DFT results

With PBE, we obtain for rhombohedral SbFeNi2O6 [R3] (+2% biaxial strain in the (0001) plane, other dimensions held) a largest atomic spin magnetic moment of 1.519 μ_B and a mean biaxial stress (tension positive) of 7.950 GPa.
With PET-OMat-S (machine-learned potential), we obtain for a two-dimensional structure of TaSnSe2S2 a formation energy from the elements of -0.5 eV/atom.